Calculated properties

Task: estimate the r2SCAN result for a niobium-for-vanadium substitution (Nb_V) in barium hafnium vanadium oxide BaHfV2O8 (No. 164) (1/6 substitution) (remark: doubtful).
Answer: substitution energy -0.41 eV